Simulation summary

formula, space group, functional, result
Sn3Se4, "R-3m, #166", HSE06+D3, volume 25.1 A^3/atom
silicon ditelluride (SiTe2), "Ibam, #72", r2SCAN+rVV10, formation energy from the elements -0.05 eV/atom